AgMoO2(AsO4) (P212121), temperature: 300
functional: Boltzmann equation in PET-MAD, on a structure that the potential relaxed and DFT didn't
MLIP-BTE fraction of phonon thermal conductivity arising from intermode tunneling at room temperature: 52.45 %
four-phonon scattering fraction for heat-carrying phonons at room temperature (BTE, MLIP): 19.1 %
Λ50 at room temperature (phonon BTE, MLIP): 1.1 nm
a-axis lattice thermal conductivity at room temperature (BTE, machine-learned potential): 1.37 W m-1 K-1
BTE-calculated LTC along the b axis at room temperature using a machine-learning force field (MLFF): 0.57 W m-1 K-1
MLIP-based BTE lattice thermal conductivity along c at room temperature: 0.72 W m-1 K-1

CaZrSb (#129)
functional: r2SCAN
magnetic moment per atom: 0.00 Bohr magnetons per atom

NaErTe2 (#166)
functional: r2SCAN+rVV10
cell volume per atom: 30.5 A^3/atom

SrAg2SiSe4 (I222)
functional: r2SCAN+rVV10
magnetic moment per atom: 0.00 Bohr magnetons per atom

Sc3Te4 (#139)
functional: r2SCAN, Reuss's bound at 300 K
bulk modulus (Reuss bound) at room temperature calculated with r²SCAN: 52.5 GPa

(013) Mg2Pt2Ga surface (#71)
functional: r2SCAN
E_vac − EF: 3.80 eV

HoY3N4 (#221)
functional: r2SCAN
cell volume per atom: 14.6 A^3/atom

In3Te2 (#164)
functional: r2SCAN+rVV10
bulk modulus K: 28 GPa